Calculated properties

| Formula | Theory | Remark | Enthalpy change of the reaction at 298 K [kJ/mol] | ΔG<sub>r</sub> at 1 bar and 100 °C [kJ/mol] | ΔG<sub>r</sub> at 1 bar and 200 °C [kJ/mol] | ΔG<sub>r</sub> at 1 bar and 300 °C [kJ/mol] | ΔG<sub>r</sub> at 1 bar and 400 °C [kJ/mol] |
|---|---|---|---|---|---|---|---|
| gas-phase ligand exchange Al(CH3)2Cl + Al(N(CH3)2)3 → Al(N(CH3)2)(CH3)2 + Al(N(CH3)2)2Cl | ωB97M-V//ωB97X-D3(BJ) | not checked against measurements | -7.1 | -9.5 | -10.2 | -11.1 | -11.9 |